Computed values

Crystal & Symmetry & Case & Functional & Cell volume per atom [Å3/atom] \\
\hline
TiNiP & P63/mmc & - & GGA-PBEsol & 12.8 \\
CdSiF6 & R-3 & +1% biaxial strain in the (10-10) plane & HSE & 13.6 \\